Q: What does BEEF-vdW give for AgPbTeF (P4/nmm)?
A: The formation energy is -1.05 eV/atom.

Task: estimate the PBEsol result for rhombohedral perovskite KNbO3 ((10-10)-plane biaxial strain: +1%).
Answer: static dielectric constant 84.2
Measurements on unstrained KNbO3 (Amm2) find a static permittivity of 1000 (component relevant to r42).